Calculations on PtIn5 (P21/m) with r2SCAN yield an energy of formation of -0.25 eV/atom. With PBEsol, we obtain for the neutral V_{Hf} defect in tetragonal HfZr2NbN4 (I-4m2) (32-atom cell) (remark: doubtful) a density of states within about 0.4 eV of the Fermi level of 0.333 states/eV per atom. Calculations on the (0001) surface plane of rhombohedral TiW3 (R-3m) (5.5 Å film) with r2SCAN yield a density of states within about 0.2 eV of the Fermi level of 1.087 states/eV per atom. With HSE06, we obtain for orthorhombic RuCo2Ni3Al6 (Pmm2) a density of states within about 0.4 eV of the Fermi level of 0.240 states/eV per atom and a spin polarisation near the Fermi level of 11.71 %. Calculations on the (001) surface plane of orthorhombic TaPd3 (Pmmn) (4.8 Å film) with r2SCAN yield a work function of 4.92 eV. Calculations on NbSiSe (P4/nmm) with LDA yield a density of states within about 0.4 eV of the Fermi level of 0.436 states/eV per atom. With PBEsol, we obtain for the (001) surface plane of orthorhombic Sr2PdO3 (Immm) (12.7 Å film) an ionization energy of 2.80 eV. With WC, we obtain for the (100) surface plane of monoclinic Al6P5Sb (C2) (17.7 Å film) (remark: doubtful: it includes the strain energy of another functional's geometry) a surface energy of 1.00 J/m2.